compound	space group	case	method	remark	ionization energy [eV]	lab value
Ga₂AlNP₂	Imm2	(100) facet, 3.6 Å thick film	revPBE	-	5.13	-
m-hafnium oxide	-	(001) facet, 13.2 Å thick film	PBEsol	-	7.12	-
Y₂GaInN₄	R-3m	(11-20) facet, 6.7 Å thick film	PBEsol	-	3.61	-
SnGeSSe	R3m	(11-20) surface, 8.0 Å film	r²SCAN	-	4.92	-
Ga₃PAsSb	P3m1	(11-20) facet, 6.1 Å thick film	PBEsol+D3	-	4.96	-
silica (SiO₂)	-	slab model of the (0001) surface, about 9 Å thick, with selenium in place of the outermost oxygen	PBEsol	-	6.46	-
NbSi₂C₃	P3m1	(11-20) facet, 6.3 Å thick film	PBEsol	-	4.27	-
Te8Se	C2	(100) surface, 3.7 Å film	PBE	-	4.96	-
wurtzite silicon carbide	-	(10-10) facet, 5.4-Å-thick slab passivated with hydrogen	r2SCAN+rVV10	-	5.27	-
ordered Sn₀.₇₅Ge₀.₂₅	P3m1	(11-20) facet, 4.5-Å-thick slab passivated with hydrogen	PBE+D3(BJ)	-	5.37	-
InAl₄As₄Sb	Imm2	(010) facet, 4.1 Å thick film	PBE	-	4.99	-
InScO₃	R3c	(11-20) facet, 8.2 Å thick film	PBE	-	6.55	-
CdGa4As4S	R3m	(11-20) surface, 4.0 Å film	LDA	-	5.45	-
lithium thiophosphate (Li₃PS₄)	I-42m	(100) facet, 13.9 Å thick film	PW91	-	5.48	-
YAlO3	Pnma	(100) surface, 5.3 Å film	PBEsol	-	5.80	-
gray tin (tin)	-	(001) facet, 14.9-Å-thick slab passivated with hydrogen	LDA	-	4.70	-
Sn₃MgO₄	-	two-dimensional (2D) nanosheet	r²SCAN	doubtful	4.97	-
BiSbSeTe₂	-	two-dimensional (2D) nanosheet	PBE	-	5.20	-
zirconium germanate (ZrGeO₄)	C2/m	(100) facet, 11.2 Å thick film	r²SCAN	-	7.04	-
sodium bismuth sulfide (NaBiS₂)	R-3m	(11-20) facet, 6.1 Å thick film	r²SCAN	-	4.61	-
MgZn₄S₄Se	R3m	(11-20) facet, 5.8 Å thick film	r²SCAN	-	6.15	-
fluorite calcium fluoride	-	(111) facet, 6.4 Å thick film	PBE	-	8.01	CaF2 (Fm-3m): ionisation energy 11.96 eV (printed as work function, Fermi energy plus half the gap)
BiSbTe3	R3m	sheet, 1 layer	HSE06	doubtful	5.49	-
arsenic triselenide (As₂Se₃)	-	two-dimensional (2D) nanosheet	PBEsol	-	5.20	-